Computed values

r²SCAN (on a learned potential's structures, which DFT didn't relax again where its forces were small, with any size correction from that potential's own relaxations) predicts that spinel cadmium aluminate (ion: O, by: vacancy, directions: 1) has a migration barrier for O by vacancies of 0.48 eV.

r²SCAN (on a learned potential's structures, which DFT didn't relax again where its forces were small, with any size correction from that potential's own relaxations) predicts that Sr3MgNb2O9 [P-3c1] (ion: O, by: vacancy, directions: 1) has a migration barrier for O by vacancies of 0.47 eV.